First-principles data

When a Si dangling bond (backed by two Si and one Ge, a model of the Pb1 centre) with B in place of the Si near the interface of SiO2 on Si0.75Ge0.25(001) strained to Si (1.0 Å into the Si0.75Ge0.25 from interface 1) is calculated with HISS (remark: one site in one model; not checked against measurements), the passivation reaction energy (negative if exothermic) exchanging atoms with α-rhombohedral B and Si (Fermi level at mid-gap of Si0.75Ge0.25) is 0.10 eV.